Computed values

the gas-phase reaction NbI3 → NbI2 + I was studied in r2SCAN+rVV10//PBE0-D3(BJ) (remark: not checked against measurements), where its 298 K enthalpy of reaction equals 292.5 kJ/mol. Within RPBE//PBE0-D3(BJ), the gas-phase reaction Al(CH3)BrCl → Al(CH3)Cl + Br (remark: not checked against measurements) is found to have a 298 K enthalpy of reaction of 385.8 kJ/mol. the gas-phase reaction TeH(iBu) → TeH2 + Me2C=CH2 was studied in PBE0-D3(BJ) (remark: not checked against measurements), where its molar enthalpy of reaction, Δ_rH_m, at 298 K equals 84.4 kJ/mol and its entropy of reaction, ΔS_rxn (T = 298 K, P = 1 bar) equals 150 J/(mol K). the gas-phase reaction Ge(acac)2 + H2O → Ge(OH)(acac) + Hacac (acac: acetylacetonato) was studied in ωB97M-V//PBE0-D3(BJ) (remark: not checked against measurements), where its molar enthalpy of reaction, Δ_rH_m, at 298 K equals 7.5 kJ/mol, its Δ_rG (298 K, 1 bar) equals -6 kJ/mol, its Δ_rG (500 K, 1 bar) equals -17 kJ/mol and its Δ_rG (700 K, 1 bar) equals -27 kJ/mol. the gas-phase reaction AlH(CH3)Cl → AlHCl + CH3 was studied in ωB97M-V//PBE0-D3(BJ) (remark: not checked against measurements), where its 298 K enthalpy of reaction equals 355.6 kJ/mol. the gas-phase ligand exchange Al(CH3CH(CH3)O)(CH3)2 + SiH2Cl2 → Al(CH3)2Cl + SiH2ClOCH(CH3)2 was studied in PW6B95-D3(BJ)//ωB97X-D3(BJ) (remark: not checked against measurements), where its H(products) − H(reactants) at 298 K equals -44.3 kJ/mol. Within CCSD(T)//ωB97X-D3(BJ), the gas-phase reaction MoOF4 + Si(NH2)3 → MoF4 + Si(O)(NH2)3 (second reactant: a molecular model of a K centre, which is a threefold Si with an unpaired electron; surface modeled: silicon nitride) (remark: not checked against measurements; the pair has a much lower bound form, so the molecule may stay on the site instead) is found to have a H(products) − H(reactants) at 298 K of 82.6 kJ/mol. the gas-phase reaction SiCl3(CH2CH2CH3) + Si(OH)(CH3)(OSiH3)2 → Si(CH3)(OSiH3)2(OSiCl2(CH2CH2CH3)) + HCl (second reactant: a molecular model of a silanol beside a methyl; surface modeled: a low-k organosilicate) was studied in PW6B95-D3(BJ)//ωB97X-D3(BJ) (remark: not checked against measurements), where its H(products) − H(reactants) at 298 K equals -51.1 kJ/mol. Within rev-vdW-DF2//PBE0-D3(BJ), the gas-phase reaction Al(CH3CH(CH2)CH3)3 → Al(CH3CH(CH2)CH3)2(CH3CHCH2) + CH3 (remark: not checked against measurements) is found to have a 298 K enthalpy of reaction of 302.5 kJ/mol. Within CCSD(T)//ωB97X-D3(BJ), the gas-phase reaction CH3C(O)OH + Si(O)(OSiH3)3 → CH2C(O)OH + Si(OH)(OSiH3)3 (second reactant: a molecular model of a non-bridging oxygen, which is an Si-O radical; surface modeled: silica) (remark: not checked against measurements) is found to have a H(products) − H(reactants) at 298 K of -103.0 kJ/mol. Within optB88-vdW//PBE0-D3(BJ), the gas-phase reaction Si(CH3)3(OC(CH3)(CHC(CH3)(O))) → Si(CH3)3(OC(CH2)(CHC(CH3)(O))) + H (remark: not checked against measurements) is found to have a 298 K enthalpy of reaction of 361.4 kJ/mol. Within RPBE//PBE0-D3(BJ), the gas-phase reaction Al(N(CH3)2)3 → AlH(N(CH3)2)2 + CH3NCH2 (remark: not checked against measurements) is found to have a 298 K enthalpy of reaction of 117.3 kJ/mol. the gas-phase reaction SiMe3(nPr) → SiHMe3 + propene was studied in PBE0-D3(BJ) (remark: not checked against measurements), where its molar enthalpy of reaction, Δ_rH_m, at 298 K equals 128.2 kJ/mol and its entropy of reaction, ΔS_rxn (T = 298 K, P = 1 bar) equals 163 J/(mol K). Within ωB97M-V//PBE0-D3(BJ), the gas-phase reaction In(nPr)Cl2 → InHCl2 + propene (remark: not checked against measurements) is found to have a molar enthalpy of reaction, Δ_rH_m, at 298 K of 105.2 kJ/mol, a Δ_rG (298 K, 1 bar) of 58 kJ/mol, a Δ_rG (500 K, 1 bar) of 23 kJ/mol and a Δ_rG (700 K, 1 bar) of -13 kJ/mol. Within r2SCAN-D4//ωB97X-D3(BJ), the gas-phase abstraction Ni(tmeda)Cl2 + CH3 → Ni(CH3N(CH3)CH2CHN(CH3)CH3)Cl2 + CH4 (tmeda: tetramethylethylenediamine) (remark: the same calculation in ωB97M-V missed its lab check on transition metals' reaction enthalpies; spin-contaminated) is found to have a H(products) − H(reactants) at 298 K of -92.2 kJ/mol. Within PW6B95-D3(BJ)//ωB97X-D3(BJ), the gas-phase ligand exchange Nb(CH3O)5 + BH3 → NbH(CH3O)4 + BH2OCH3 (remark: not checked against measurements) is found to have a H(products) − H(reactants) at 298 K of -42.4 kJ/mol. the gas-phase reaction AsH2Et → AsH + C2H6 was studied in PBE0-D3(BJ) (remark: not checked against measurements), where its molar enthalpy of reaction, Δ_rH_m, at 298 K equals 126.1 kJ/mol and its entropy of reaction, ΔS_rxn (T = 298 K, P = 1 bar) equals 133 J/(mol K). the gas-phase reaction AlHI2 → AlHI + I was studied in ωB97M-V//PBE0-D3(BJ) (remark: not checked against measurements), where its 298 K enthalpy of reaction equals 332.2 kJ/mol. the gas-phase reaction MoOF4 + HOSiH2OSiH2OH → MoO(OSiH2OSiH2OH)F3 + HF (second reactant: a molecular model of a pair of neighbouring silanols; surface modeled: silica) was studied in PW6B95-D3(BJ)//ωB97X-D3(BJ) (remark: not checked against measurements; the new group bends back onto the metal, which a surface may not allow), where its H(products) − H(reactants) at 298 K equals -47.7 kJ/mol. the gas-phase reaction Co(EtCp)2 + H2 → Co(EtCp)H + EtCpH was studied in ωB97M-V//PBE0-D3(BJ) (remark: not checked against measurements; the functionals disagree widely; a ground state's spin is unsure), where its molar enthalpy of reaction, Δ_rH_m, at 298 K equals 151.9 kJ/mol, its Δ_rG (298 K, 1 bar) equals 122 kJ/mol, its Δ_rG (500 K, 1 bar) equals 102 kJ/mol and its Δ_rG (700 K, 1 bar) equals 83 kJ/mol. Within r2SCAN-D4//ωB97X-D3(BJ), Rh(acac)(CO) + CH3OH → RhH(CH3O)(acac)(CO) (oxidative addition, gas phase) (acac: acetylacetonate) (remark: the same calculation in ωB97M-V missed its lab check on transition metals' reaction enthalpies; a species has a lower, rearranged form) is found to have a H(products) − H(reactants) at 298 K of -62.8 kJ/mol. Within ωB97M-V//PBE0-D3(BJ), the gas-phase reaction W(NEtMe)6 → W(NHMe)(NEtMe)5 + C2H4 (remark: not checked against measurements) is found to have a molar enthalpy of reaction, Δ_rH_m, at 298 K of 64.7 kJ/mol, a Δ_rG (298 K, 1 bar) of 10 kJ/mol, a Δ_rG (500 K, 1 bar) of -27 kJ/mol and a Δ_rG (700 K, 1 bar) of -64 kJ/mol. Within r2SCAN+rVV10//PBE0-D3(BJ), the gas-phase reaction Mo((CH3)3CN)2(N(CH3)2)2 → Mo((CH3)3CN)2(CH3NCH2) + HN(CH3)2 (remark: not checked against measurements) is found to have a 298 K enthalpy of reaction of 222.1 kJ/mol. Within r2SCAN-D4//ωB97X-D3(BJ), the gas-phase protolysis Cu(acac)2 + N2H4 → Cu(NH2NH)(acac) + Hacac (Hacac: acetylacetone (enol), acac: acetylacetonate) (remark: the same calculation in ωB97M-V missed its lab check on transition metals' reaction enthalpies) is found to have a H(products) − H(reactants) at 298 K of 77.1 kJ/mol. the gas-phase reaction Al(N(CH3)2)2(EtCp) → Al(N(CH3)2)(EtCp) + N(CH3)2 was studied in ωB97M-V//PBE0-D3(BJ) (remark: not checked against measurements), where its 298 K enthalpy of reaction equals 367.9 kJ/mol. the gas-phase silylation WCl5 + SiH4 → W(SiH3)Cl4 + HCl was studied in r2SCAN-D4//ωB97X-D3(BJ) (remark: not checked against measurements; strong spin-orbit coupling is left out), where its H(products) − H(reactants) at 298 K equals 82.4 kJ/mol. Within CCSD(T)//ωB97X-D3(BJ), the insertion reaction IrCl(CO)3 + SiH2 → Ir(SiH2Cl)(CO)3 in the gas phase (remark: the same calculation in ωB97M-V missed its lab check on transition metals' reaction enthalpies) is found to have a H(products) − H(reactants) at 298 K of -278.3 kJ/mol. the gas-phase reaction Si2Cl6 → SiCl2SiCl3 + Cl was studied in ωB97M-V//PBE0-D3(BJ) (remark: not checked against measurements), where its 298 K enthalpy of reaction equals 452.7 kJ/mol. Within rev-vdW-DF2//PBE0-D3(BJ), the gas-phase reaction SiCl3N(C(CH3)(NCH(CH3)2))(CH(CH3)2) → SiCl3N(C(CH3)(NCHCH3))(CH(CH3)2) + CH3 (remark: not checked against measurements) is found to have a 298 K enthalpy of reaction of 297.1 kJ/mol. Within r2SCAN-D4//ωB97X-D3(BJ), the gas-phase reaction Si(CH3)2(N(CH3)2)2 + C6H5OH → Si(CH3)2(OC6H5)(N(CH3)2) + HN(CH3)2 (second reactant: a molecular model of a phenolic hydroxyl; surface modeled: an oxidised carbon mask, or a resist) (remark: not checked against measurements) is found to have a H(products) − H(reactants) at 298 K of -50.1 kJ/mol. Within r2SCAN+rVV10//PBE0-D3(BJ), the gas-phase reaction CH3CCN(CH3)CH3 → CH3N(CH3)CCCH2 + H (remark: not checked against measurements) is found to have a 298 K enthalpy of reaction of 335.0 kJ/mol. Within PBE0-D3(BJ)//ωB97X-D3(BJ), the exchange reaction WF6(g) + SiH(CH3)3(g) → WHF5(g) + SiF(CH3)3(g) (remark: not checked against measurements) is found to have a H(products) − H(reactants) at 298 K of 20.8 kJ/mol.